| Crystal | Space group | Case | Theory | Energy to create a vacancy of the most electronegative constituent [eV] | Change in net spin moment caused by a single vacancy [Bohr magnetons] |
|---|---|---|---|---|---|
| ThFe2GeC | Cmcm | neutral C vacancy | r2SCAN | 1.72 | 0.00 |